Simulation summary

Q: What does r2SCAN meta-GGA give for orthorhombic VPd6Pt2 [Fmmm] (remark: metallic, and in good metals electrons carry most of the heat)?
A: The Pugh's ratio B/G is 3.12, the speed of longitudinal sound waves is 4.71 km s⁻¹, the shear wave velocity is 2.23 km s⁻¹, the average sound speed v_avg is 2.51 km s⁻¹, the Debye temperature (ΘD) is 305 K and the lower limit of lattice thermal conductivity is 0.85 W m⁻¹ K⁻¹.

Q: What does r2SCAN meta-GGA give for trigonal SrPtSeO6 [P312]?
A: The Pugh's ratio B/G is 2.25, the speed of longitudinal sound waves is 5.42 km s⁻¹, the shear wave velocity is 2.87 km s⁻¹, the average sound speed v_avg is 3.20 km s⁻¹, the Debye temperature (ΘD) is 403 K and the lower limit of lattice thermal conductivity is 1.1 W m⁻¹ K⁻¹.

Task: estimate the r2SCAN meta-GGA result for HfZrCuSi4 [Cmcm] (remark: metallic, and in good metals electrons carry most of the heat).
Answer: Pugh's ratio B/G 1.37, speed of longitudinal sound waves 6.35 km s⁻¹, shear wave velocity 3.86 km s⁻¹, average sound speed v_avg 4.27 km s⁻¹, Debye temperature (ΘD) 507 K and lower limit of lattice thermal conductivity 1.2 W m⁻¹ K⁻¹

Task: estimate the r2SCAN meta-GGA result for tetragonal Mg3TiNi4 [P4/mmm] (remark: metallic, and in good metals electrons carry most of the heat).
Answer: Pugh's ratio B/G 2.14, speed of longitudinal sound waves 5.68 km s⁻¹, shear wave velocity 3.04 km s⁻¹, average sound speed v_avg 3.40 km s⁻¹, Debye temperature (ΘD) 422 K and lower limit of lattice thermal conductivity 1.1 W m⁻¹ K⁻¹

Q: What does r2SCAN meta-GGA give for Co5GaAl4 [P4/mmm] (remark: metallic, and in good metals electrons carry most of the heat)?
A: The Pugh's ratio B/G is 1.37, the speed of longitudinal sound waves is 7.13 km s⁻¹, the shear wave velocity is 4.34 km s⁻¹, the average sound speed v_avg is 4.79 km s⁻¹, the Debye temperature (ΘD) is 633 K and the lower limit of lattice thermal conductivity is 1.7 W m⁻¹ K⁻¹.

Q: What does r2SCAN meta-GGA give for cubic Sc6Mg2N [Fm-3m] (remark: metallic, and in good metals electrons carry most of the heat)?
A: The Pugh's ratio B/G is 1.38, the speed of longitudinal sound waves is 6.65 km s⁻¹, the shear wave velocity is 4.04 km s⁻¹, the average sound speed v_avg is 4.46 km s⁻¹, the Debye temperature (ΘD) is 480 K and the lower limit of lattice thermal conductivity is 1.1 W m⁻¹ K⁻¹.

Q: What does r2SCAN+U give for monoclinic NaGdCoWO6 [P21]?
A: The Pugh's ratio B/G is 2.23, the speed of longitudinal sound waves is 5.56 km s⁻¹, the shear wave velocity is 2.94 km s⁻¹, the average sound speed v_avg is 3.29 km s⁻¹, the Debye temperature (ΘD) is 432 K and the lower limit of lattice thermal conductivity is 1.2 W m⁻¹ K⁻¹.

Task: estimate the r2SCAN meta-GGA result for tetragonal Cu2ZnTiS4 [I-42m].
Answer: Pugh's ratio B/G 3.54, speed of longitudinal sound waves 5.34 km s⁻¹, shear wave velocity 2.42 km s⁻¹, average sound speed v_avg 2.73 km s⁻¹, Debye temperature (ΘD) 305 K and lower limit of lattice thermal conductivity 0.80 W m⁻¹ K⁻¹

Q: What does r2SCAN meta-GGA give for trigonal LiYbCu2P2 [P-3m1] (remark: metallic, and in good metals electrons carry most of the heat)?
A: The Pugh's ratio B/G is 1.58, the speed of longitudinal sound waves is 4.96 km s⁻¹, the shear wave velocity is 2.90 km s⁻¹, the average sound speed v_avg is 3.22 km s⁻¹, the Debye temperature (ΘD) is 391 K and the lower limit of lattice thermal conductivity is 1.0 W m⁻¹ K⁻¹.

Q: What does r2SCAN meta-GGA give for Nb3RhC [Cmcm] (remark: metallic, and in good metals electrons carry most of the heat)?
A: The Pugh's ratio B/G is 2.78, the speed of longitudinal sound waves is 6.24 km s⁻¹, the shear wave velocity is 3.08 km s⁻¹, the average sound speed v_avg is 3.45 km s⁻¹, the Debye temperature (ΘD) is 418 K and the lower limit of lattice thermal conductivity is 1.1 W m⁻¹ K⁻¹.

Task: estimate the r2SCAN+U result for BiFe2ScO6 [R3].
Answer: Pugh's ratio B/G 2.28, speed of longitudinal sound waves 6.22 km s⁻¹, shear wave velocity 3.27 km s⁻¹, average sound speed v_avg 3.66 km s⁻¹, Debye temperature (ΘD) 480 K and lower limit of lattice thermal conductivity 1.4 W m⁻¹ K⁻¹

Q: What does r2SCAN meta-GGA give for orthorhombic BaZn2O3 [Immm]?
A: The Pugh's ratio B/G is 2.30, the speed of longitudinal sound waves is 5.54 km s⁻¹, the shear wave velocity is 2.91 km s⁻¹, the average sound speed v_avg is 3.25 km s⁻¹, the Debye temperature (ΘD) is 409 K and the lower limit of lattice thermal conductivity is 1.1 W m⁻¹ K⁻¹.